DFT results

formula & system & method & remark & result \\
\hline
InGaZnO4 (amorphous, low density, 5.24 g/cm³) & O atom (neighbours Ga at 1.86 Å (which has 3 O), Zn at 1.87 Å (4 O), In at 2.06 Å (6 O); 2.84 Å from the defect) at an O vacancy (charge 0; the missing O was bonded to 1 In, 1 Ga and 1 Zn; nearest metals Ga at 1.4 Å, Zn at 1.8 Å, In at 2.2 Å, Zn at 3.0 Å and In at 3.5 Å), 1 eV line broadening, absolute energy scale set by the measured peak of ZnO & r2SCAN with a full core hole & not checked against measurements; a learned potential made the glass & peak cross-section of the O K-edge absorption (1st of 3 peaks) 1.15 Mb; peak cross-section of the O K-edge absorption (2nd of 3 peaks) 0.73 Mb; peak cross-section of the O K-edge absorption (3rd of 3 peaks) 0.85 Mb \\
amorphous multicomponent oxide with In, Ga and Zn cations in a mole ratio of 5:1:3 & O atom (neighbours Ga at 1.87 Å (which has 4 O), Zn at 1.98 Å (4 O), In at 2.14 Å (5 O), Zn at 2.31 Å (4 O)), defect-free, melt-quenched sample 4, broadened by 1 eV, energy scale aligned to the experimental peak of ZnO & r2SCAN with a full core hole & not checked against measurements; a learned potential made the glass & peak cross-section of the O K-edge absorption (1st of 2 peaks) 1.35 Mb; peak cross-section of the O K-edge absorption (2nd of 2 peaks) 0.40 Mb \\
amorphous multicomponent oxide with In, Ga and Zn cations in a mole ratio of 1:3:2 & mean spectrum of 8 random O atoms, defect-free, melt-quenched sample 1, broadened by 1 eV, energy scale aligned to the experimental peak of ZnO & LAK with a full core hole on r2SCAN geometries & not checked against measurements; a learned potential made the glass & peak cross-section of the O K-edge absorption (1st of 2 peaks) 1.03 Mb; peak cross-section of the O K-edge absorption (2nd of 2 peaks) 0.60 Mb \\
amorphous In-Ga-Zn oxide (In:Ga:Zn = 2:2:1) & mean spectrum of 8 random O atoms, defect-free, quenched sample 1, 1 eV broadening, energy scale calibrated to ZnO's measured peak & LAK with a full core hole on r2SCAN geometries & not checked against measurements; a learned potential made the glass & peak cross-section of the O K-edge absorption (1st of 2 peaks) 0.96 Mb; peak cross-section of the O K-edge absorption (2nd of 2 peaks) 0.86 Mb \\
amorphous multicomponent oxide with In, Ga and Zn cations in a mole ratio of 2:1:2 & O atom (neighbours Zn at 2.00 Å (which has 4 O), In at 2.05 Å (6 O), In at 2.09 Å (5 O)), defect-free, melt-quenched sample 3, broadened by 1 eV, energy scale aligned to the experimental peak of ZnO & r2SCAN with half a core hole & not checked against measurements; a learned potential made the glass & peak cross-section of the O K-edge absorption (1st of 3 peaks) 0.81 Mb; peak cross-section of the O K-edge absorption (2nd of 3 peaks) 0.86 Mb; peak cross-section of the O K-edge absorption (3rd of 3 peaks) 0.46 Mb \\
amorphous multicomponent oxide with In, Ga and Zn cations in a mole ratio of 1:1:4 & O atom (neighbours Zn at 1.95 Å (which has 4 O), In at 2.04 Å (5 O), In at 2.10 Å (6 O)), defect-free, melt-quenched sample 2, broadened by 1 eV, energy scale aligned to the experimental peak of ZnO & LAK with a full core hole on r2SCAN geometries & not checked against measurements; a learned potential made the glass & peak cross-section of the O K-edge absorption (1st of 3 peaks) 0.81 Mb; peak cross-section of the O K-edge absorption (2nd of 3 peaks) 0.56 Mb; peak cross-section of the O K-edge absorption (3rd of 3 peaks) 0.65 Mb \\
amorphous In-Ga-Zn oxide (In:Ga:Zn = 4:1:1) & O atom (neighbours Ga at 1.96 Å (which has 4 O), Zn at 2.01 Å (4 O), In at 2.05 Å (4 O); 1.81 Å from the defect) at an O vacancy (charge +2; the missing O was bonded to 3 In and 1 Ga; nearest metals Ga at 1.6 Å, In at 2.1 Å, In at 2.5 Å, In at 2.8 Å and In at 3.3 Å), 1 eV broadening, energy scale calibrated to ZnO's measured peak & LAK with a full core hole on r2SCAN geometries & not checked against measurements; a learned potential made the glass & peak cross-section of the O K-edge absorption (1st of 4 peaks) 1.03 Mb; peak cross-section of the O K-edge absorption (2nd of 4 peaks) 0.67 Mb; peak cross-section of the O K-edge absorption (3rd of 4 peaks) 0.46 Mb; peak cross-section of the O K-edge absorption (4th of 4 peaks) 0.53 Mb \\
amorphous multicomponent oxide with In, Ga and Zn cations in a mole ratio of 5:1:6 & O atom (neighbours In at 2.02 Å (which has 5 O), In at 2.19 Å (6 O), In at 2.20 Å (7 O); 2.93 Å from the defect) at an O vacancy (charge +2; the missing O was bonded to 1 In and 3 Zn; nearest metals Zn at 1.8 Å, Zn at 2.4 Å, Zn at 2.5 Å, Zn at 2.9 Å and In at 3.2 Å), 1 eV line broadening, absolute energy scale set by the measured peak of ZnO & r2SCAN with half a core hole & not checked against measurements; a learned potential made the glass & peak cross-section of the O K-edge absorption (1st of 3 peaks) 0.93 Mb; peak cross-section of the O K-edge absorption (2nd of 3 peaks) 0.81 Mb; peak cross-section of the O K-edge absorption (3rd of 3 peaks) 0.50 Mb \\
amorphous In-Ga-Zn oxide (In:Ga:Zn = 1:1:2) & O atom (of a hydroxyl; neighbours Ga at 1.91 Å (which has 4 O), Zn at 2.00 Å (4 O); H at 0.968 Å; 0.97 Å from the defect) at interstitial H (charge +1; as a hydroxyl; nearest metals Ga at 2.4 Å, Zn at 2.5 Å, Ga at 3.2 Å, In at 3.3 Å and In at 3.6 Å), 1 eV broadening, energy scale calibrated to ZnO's measured peak & r2SCAN with a full core hole & not checked against measurements; a learned potential made the glass & peak cross-section of the O K-edge absorption (the only peak) 1.81 Mb \\
amorphous multicomponent oxide with In, Ga and Zn cations in a mole ratio of 3:1:1 & O atom (neighbours Ga at 1.95 Å (which has 4 O), In at 2.15 Å (5 O), In at 2.18 Å (5 O), In at 2.25 Å (6 O)), defect-free, melt-quenched sample 4, broadened by 1 eV, energy scale aligned to the experimental peak of ZnO & r2SCAN with half a core hole & not checked against measurements; a learned potential made the glass & peak cross-section of the O K-edge absorption (1st of 3 peaks) 1.17 Mb; peak cross-section of the O K-edge absorption (2nd of 3 peaks) 0.81 Mb; peak cross-section of the O K-edge absorption (3rd of 3 peaks) 0.76 Mb \\
non-crystalline In-Zn oxide of metal composition In:Zn = 1:3 & O atom (neighbours Zn at 1.93 Å (which has 4 O), Zn at 1.94 Å (4 O), Zn at 1.97 Å (4 O), Zn at 1.97 Å (4 O); 2.82 Å from the defect) at an O vacancy (charge 0; the missing O was bonded to 1 In and 3 Zn; nearest metals Zn at 1.7 Å, In at 1.9 Å, Zn at 2.1 Å, Zn at 2.4 Å and Zn at 3.2 Å), 1 eV line broadening, absolute energy scale set by the measured peak of ZnO & LAK with a full core hole on r2SCAN geometries & not checked against measurements; a learned potential made the glass; it may ionize in a larger cell & peak cross-section of the O K-edge absorption (1st of 3 peaks) 1.10 Mb; peak cross-section of the O K-edge absorption (2nd of 3 peaks) 0.91 Mb; peak cross-section of the O K-edge absorption (3rd of 3 peaks) 0.48 Mb \\
non-crystalline In-Ga oxide of metal composition In:Ga = 3:1 & mean spectrum of 32 random O atoms, defect-free, 1 eV broadening, energy axis calibrated against the measured ZnO peak & r2SCAN with a full core hole & not checked against measurements; a learned potential made the glass & peak cross-section of the O K-edge absorption (1st of 2 peaks) 0.97 Mb; peak cross-section of the O K-edge absorption (2nd of 2 peaks) 0.72 Mb \\
amorphous multicomponent oxide with In, Ga and Zn cations in a mole ratio of 2:1:1 & O atom (of a hydroxyl; neighbours In at 2.17 Å (which has 5 O), In at 2.29 Å (6 O), In at 2.37 Å (6 O); H at 0.986 Å; 0.99 Å from the defect) at interstitial H (charge +1; as a hydroxyl; nearest metals In at 2.5 Å, Ga at 2.7 Å, In at 2.7 Å, In at 2.8 Å and In at 3.1 Å), 1 eV line broadening, absolute energy scale set by the measured peak of ZnO & r2SCAN with half a core hole & not checked against measurements; a learned potential made the glass & peak cross-section of the O K-edge absorption (1st of 3 peaks) 0.76 Mb; peak cross-section of the O K-edge absorption (2nd of 3 peaks) 1.23 Mb; peak cross-section of the O K-edge absorption (3rd of 3 peaks) 0.44 Mb \\